Calculated properties

At the r²SCAN level, the (11-20) facet of ordered Cd0.5Zn0.5Se0.75Te0.25 (R3m) (8.4 Å thick) shows an ionization potential (IP) of 5.79 eV.
According to r²SCAN, the (010) facet of TiVO4 (P2_1/m) (11.0 Å thick) has an ionization potential (IP) of 5.29 eV.
According to PBEsol+U+SOC, the (010) facet of NdH2O2Cl (P2_1/m) (5.7 Å thick) has an ionization potential (IP) of 6.10 eV.
At the HSE06 level, the (110) surface of MgCN2 (I-42d) (12.6 Å film) (remark: doubtful: the cells may differ in a second way, such as a distortion that only some of them made, so their differences needn't come from the stated change) shows an ionization potential (IP) of 7.18 eV.
At the WC level, a zinc dopant on a gallium site in a sheet of ordered In0.75Ga0.25Se0.75S0.25 (1 in every 4 substituted) shows an ionization potential (IP) of 5.57 eV.
At the BEEF-vdW level, a nanosheet of BiIn2Sb3Te9 (Cm) (2 ML) shows an ionization potential (IP) of 5.14 eV.
According to mTASK, the (100) facet of lead disulfide (Pnnm) (10.8 Å thick) has an ionization potential (IP) of 4.35 eV.
According to r²SCAN, the (111) facet of vacancy-ordered double perovskite rubidium hexachlorohafnate (5.8 Å thick) has an ionization potential (IP) of 7.29 eV.
At the PBEsol+D3 level, the (11-20) facet of Zn2In2O5 (R3m) (6.9 Å thick) shows an ionization potential (IP) of 5.80 eV.
At the PBEsol level, the (010) facet of CsRbHOCl (Cm) (12.9 Å thick) shows an ionization potential (IP) of 3.68 eV.
At the r²SCAN level, the (100) facet of CaTl2Br4 (C2/m) (6.1 Å thick) shows an ionization potential (IP) of 6.56 eV.
At the BEEF-vdW level, the (010) facet of LiSrAs (Pnma) (4.5 Å thick) shows an ionization potential (IP) of 3.25 eV.